Simulation summary

At the HSE06 level, Au on Si's site next to interstitial Na in diamond cubic Si in Fd-3m (in its lowest form at each charge) (remark: the spin is unsure) shows a defect relaxation volume for q = 0 of 16.0 Å³, a min. slope of formation energy vs. (001) biaxial tensile strain across orientational variants of the defect, charge 0 of -285 meV/%, a biaxial strain coefficient of the defect formation energy ((001) plane, tensile positive), highest value over all orientations, charge state 0 of -42 meV/%, a strain sensitivity of the defect formation energy under [110] uniaxial tensile stress, signed minimum over orientations (q = 0) of -140 meV/% and a strain derivative of the defect formation energy for uniaxial stress along [110] (tensile strain positive), charge state 0, maximum over defect orientations of -19 meV/%.
At the DD-r²SCAN level, a tantalum-on-zirconium substitution complexed with a lanthanum-on-zirconium substitution (Ta$_\text{Zr}$–La$_\text{Zr}$) in baddeleyite (ZrO$_2$) (lowest formation energy configuration for each q) (remark: not checked against measurements) shows a defect relaxation volume in charge state -1 at E$_F$ = E$_{VBM}$ of 11.3 Å³ and a trace of the relaxation volume tensor for q = -1, E$_F$ at the CBM of 11.0 Å³.